According to r2SCAN+rVV10, layered hexagonal (held flat) AlN with Sc on 33.3% of the cation sites (clamped to the wurtzite phase's (0001) plane at 0% biaxial strain, one quasi-random Al32Sc16N48 cell) has an Al effective coordination number of 3.6, a mean bond distance of Al to its bonded neighbours of 1.861 Å, a Sc effective coordination number of 4.4, a mean bond distance of Sc to its bonded neighbours of 2.043 Å, a N effective coordination number of 3.6 and a mean bond distance of N to its bonded neighbours of 1.909 Å. At the r2SCAN on r2SCAN+rVV10 geometries level, intact adsorbed SO2 on Cu(111) (clean surface) (surface coverage 1.14 nm⁻²) shows a post-adsorption work function φ of 5.06 eV.